DFT results

With LDA on r2SCAN+rVV10 geometries, we obtain for a free-standing (001) film of 6 cation layers cut from polar orthorhombic (Pca21) Hf0.5Zr0.5O2 (polar axis c, Hf and Zr in alternate planes, 1×2 cell, with 2 × (OH⁻ added on the positive face and H⁺ added on the negative face), doped with 2 Dy for Hf and 1 O vacancy per 53 Å² cell, dopants in the middle layers) (remark: not checked against measurements; includes the doped film's leaving its phase; includes a move of the O vacancy to the surface) a solution energy per dysprosium atom from bixbyite Dy<sub>2</sub>O<sub>3</sub>, releasing monoclinic HfO<sub>2</sub> of -0.316 eV per Dy.